First-principles data

bare W(110), reaction Hf(NEtMe)4 → C12H31HfN4* + H* (by C-H scission; Hf(NEtMe)4 = tetrakis(ethylmethylamido)hafnium) at a full inhibitor layer of bis(dimethylamino)dimethylsilane (bound by SiMe2(NMe2)2 → SiC4H12N* + C2H6N*; 1.3 per nm²), less one molecule per cell,, 1.48 nm² cell by r2SCAN+rVV10 → TS bond length of the reacting C–H pair 1.47 Å, TS bond length of the reacting H–W pair 1.79 Å, TS bond length of the reacting C–W pair 2.39 Å
bare Ru(0001), reaction Ru(EtCp)2 → C14H17Ru* + H* (by C-H scission; Ru(EtCp)2 = bis(ethylcyclopentadienyl)ruthenium) at a full inhibitor layer of ethanol (bound by EtOH → C2H5O* + ½ H2; 5.7 per nm²), 1.57 nm² cell by r2SCAN+rVV10 (remark: the inhibitors move aside, over an unknown barrier) → TS bond length of the reacting C–H pair 1.53 Å, TS bond length of the reacting H–Ru pair 1.70 Å, TS bond length of the reacting C–Ru pair 2.30 Å